Computed values

hydrogen interstitial near the heterointerface of an amorphous Al2O3 film on amorphous InGaZnO4 (0.1 Å inside a-Al2O3 from interface 2, coordinated by 1 O (q = +1) or 1 Ga (q = -1)) was studied in HSE06 (remark: one site in one model; shallow levels aren't counted; its depth differs with its charge), where its equilibrium charge state over the entire bandgap of amorphous InGaZnO4 equals 1 e.

oxygen vacancy with incorporated fluorine near the interface between amorphous HfO2 and the amorphous InGaZnO4 beneath it (a-InGaZnO4 side of interface 1, d = 1.0 Å) was studied in r2SCAN (remark: one site in one model; shallow levels aren't counted; includes a wider rearrangement of the stack), where its equilibrium charge state over the entire bandgap of amorphous InGaZnO4 equals 1 e.

(W_Ga + H) near the a-SiO2/a-InGaZnO4 interface (model 2) (a-InGaZnO4 side of interface 1, d = 6.8 Å) was studied in HSE06 (remark: one site in one model; shallow levels aren't counted; includes a wider rearrangement of the stack), where its equilibrium charge state over the entire bandgap of amorphous InGaZnO4 equals 4 e.